Computed values

According to PBEsol on r2SCAN geometries, the recoil ejection of HfF from the surface of fluorinated monoclinic HfO2(001) (7.6 bridging fluorine atoms per square nanometre), modified by replacement of O with 2 fluorine atoms, 0.9 per square nanometre (kick along the outward normal to the group HfF as a whole with ligands that it shared with its neighbours, which has 5 Hf-O, 1 Hf-F and 1 F-Hf bonds to the surface and whose Hf lies 2.23 Å below the highest atom, 1.06 nm² cell at 0 K) (remark: not checked against measurements) has an E_removal (neutral HfF to infinite separation, unrelaxed) of 21.47 eV. At the r2SCAN+rVV10 on r2SCAN geometries level, the recoil ejection of SiBr3(SiH) from the surface of pristine Si(100) in the p(2×2) buckled-dimer reconstruction after an uptake of 6.8 HBr nm⁻² (kick along the outward normal to the group SiBr3(SiH) as a whole, which has 2 Si-Si bonds to the surface and whose Si lies 3.10 Å below the highest atom, 1.18 nm² cell at 0 K) (remark: the same calculation in r2SCAN missed its lab check on differences between elements' cohesive energies) shows an E_removal (neutral SiBr3(SiH) to infinite separation, unrelaxed) of 5.10 eV.